[ωB97M-V//ωB97X-D3(BJ)] the gas-phase dissociative ionization e⁻ + n-C4F9 → n-C3F7 + CF2⁺ + 2 e⁻, parent molecule: nonafluorobutyl radical (remark: not checked against measurements): thermochemical reaction threshold ΔE(0 K) = 13.54 eV
[ωB97M-V//ωB97X-D3(BJ)] F⁻ formation from gas-phase AsF by electron attachment with loss of atomic As (remark: not checked against measurements): thermochemical reaction threshold ΔE(0 K) = 0.90 eV
[ωB97M-V//ωB97X-D3(BJ)] gas-phase dissociative ionization e⁻ + isoprene → CH3C(CH2)CCH2 + H⁺ + 2 e⁻, parent molecule: 2-methyl-1,3-butadiene: thermochemical reaction threshold ΔE(0 K) = 17.69 eV
[CCSD(T)//ωB97X-D3(BJ)] electron-impact fragmentation of Ni(CO)2(NH3) gas into the anion Ni(CO)2⁻ and the cation NH3⁺ (remark: not checked against measurements; spin-contaminated): thermochemical reaction threshold ΔE(0 K) = 10.83 eV
[r²SCAN-D4//ωB97X-D3(BJ)] gas-phase dissociative electron attachment e⁻ + Ti(SiH3)(OMe)3 → Ti(SiH3)(OMe)2 + OCH3⁻ (remark: not checked against measurements): thermochemical reaction threshold ΔE(0 K) = 3.05 eV
[ωB97M-V//ωB97X-D3(BJ)] the gas-phase dissociative electron attachment e⁻ + In(OMe)3 → In(OMe)2⁻ + OCH3 (remark: not checked against measurements): thermochemical reaction threshold ΔE(0 K) = 0.21 eV
[PBE0-D3(BJ)//ωB97X-D3(BJ)] dissociative electron ionisation of an isolated IrO2I2 molecule giving neutral IrOI2, O⁺ and 2 outgoing electrons (remark: not checked against measurements): thermochemical reaction threshold ΔE(0 K) = 17.21 eV
[PBE0-D3(BJ)//ωB97X-D3(BJ)] gas-phase dissociative ionization e⁻ + SeCl(OiPr) → SeCl + OiPr⁺ (rearranged) + 2 e⁻ (remark: not checked against measurements): thermochemical reaction threshold ΔE(0 K) = 7.95 eV
[B2GP-PLYP-D3(BJ)//ωB97X-D3(BJ)] the gas-phase dissociative ionization e⁻ + SeMe(iPr) → Se(iPr) + CH3⁺ + 2 e⁻ (remark: not checked against measurements): thermochemical reaction threshold ΔE(0 K) = 12.34 eV
[ωB97M-V//ωB97X-D3(BJ)] dissociative ionization of gaseous IrH by electron impact to form Ir⁺ + H + 2 e⁻ (remark: not checked against measurements; includes a large, rough spin-orbit shift; a ground state's spin is unsure): thermochemical reaction threshold ΔE(0 K) = 11.89 eV
[CCSD(T)//ωB97X-D3(BJ)] gas-phase dissociative ionization e⁻ + CuCl(SMe2) → CuCl⁺ + Me2S + 2 e⁻ (remark: not checked against measurements): thermochemical reaction threshold ΔE(0 K) = 12.06 eV
[r²SCAN-D4//ωB97X-D3(BJ)] gas-phase dissociative electron attachment e⁻ + BMe2(OAc) → BMe(OAc) + CH3⁻ (remark: not checked against measurements): thermochemical reaction threshold ΔE(0 K) = 3.35 eV
[ωB97M-V//ωB97X-D3(BJ)] reaction MnH(CO)4(g) + e⁻ → MnH(CO)3⁻(g) + CO(g) (remark: not checked against measurements; the double hybrid and the other functionals disagree; spin-contaminated): thermochemical reaction threshold ΔE(0 K) = -0.12 eV
[r²SCAN-D4//ωB97X-D3(BJ)] the gas-phase dissociative electron attachment e⁻ + SnCl(NMe2) → Sn(NMe2)⁻ + Cl (remark: not checked against measurements): thermochemical reaction threshold ΔE(0 K) = 3.39 eV
[PBE0-D3(BJ)//ωB97X-D3(BJ)] dissociative electron ionisation of an isolated RuO2H molecule giving neutral Ru(O)H, O⁺ and 2 outgoing electrons (remark: not checked against measurements): thermochemical reaction threshold ΔE(0 K) = 18.72 eV
[r²SCAN-D4//ωB97X-D3(BJ)] the gas-phase dissociative ionization e⁻ + ZnClI → ZnCl⁺ + I + 2 e⁻ (remark: not checked against measurements): thermochemical reaction threshold ΔE(0 K) = 12.37 eV